Formula  Symmetry  Method  Remark  Net magnetic moment [μB per atom]
LiLa2FeO6  R-3  HSE06+D3  -  0.00
Tl2Ti5O11  P2_1/m, No. 11  r2SCAN+U+rVV10  -  0.00
KSr2Hf2TiON5  P4/nmm, No. 129  r2SCAN meta-GGA  -  0.00
Li6Co7  P6/m, No. 175  r2SCAN meta-GGA  -  0.94
BaSO4  I41/amd  r2SCAN meta-GGA  -  0.00
Mn2FeN3  C2/c, No. 15  r2SCAN meta-GGA  -  0.00
CdInO2  R-3m, No. 166  r2SCAN meta-GGA  -  0.00
AgInGeS4  Pnma  r2SCAN meta-GGA  -  0.00
BiB3O6  Pca21  HSE06+D3  -  0.00
BaMg2Sb2  P-3m1, No. 164  r2SCAN meta-GGA  -  0.00
Li2LaSiN3  C2/m, No. 12  r2SCAN meta-GGA  -  0.00
GaAlW3O12  P2_13, No. 198  r2SCAN meta-GGA  -  0.00
Y2MoN4  Pnma, No. 62  HSE06 hybrid DFT  -  0.00
TaNbC  Pnma, No. 62  r2SCAN meta-GGA  -  0.00
CdZr3Se3S4  R-3, No. 148  r2SCAN+rVV10  -  0.00
cubic Sc2O3  Ia-3  HSE06 hybrid DFT  -  0.00
ThNbGe  P4/nmm, No. 129  r2SCAN meta-GGA  -  0.00
PbTiO3  Fd-3m  HSE06 hybrid DFT  -  0.00
EuCo2P2  I4/mmm  r2SCAN meta-GGA  the magnetic order is undecided  1.63
BaIrSi  P2_13, No. 198  r2SCAN meta-GGA  -  0.00
Ba4Mn3Po(PO4)8  P-1, No. 2  r2SCAN+U  the magnetic order is undecided  0.06
Nb2FeAl3  Cmcm, No. 63  r2SCAN meta-GGA  -  0.44
CaTa2O4  Pbcm, No. 57  r2SCAN meta-GGA  -  0.00
ZnSb2O4  Pnma  r2SCAN+rVV10  -  0.00
Zr4N5  P2_1/m, No. 11  r2SCAN meta-GGA  -  0.00
FePO4  P-1, No. 2  r2SCAN+U+rVV10  -  0.00
KSc(CO3)2  R-3c  r2SCAN meta-GGA  -  0.00
Bi2O3  Pnma, No. 62  r2SCAN+D4  -  0.00
MgZn9In2Te12  R3m  r2SCAN meta-GGA  -  0.00
BaGa2Se3S  Ama2, No. 40  r2SCAN meta-GGA  -  0.00
PtW7O24  P-1, No. 2  r2SCAN+U  -  0.00
Ti30WMo6N39  P1, No. 1  r2SCAN meta-GGA  -  0.00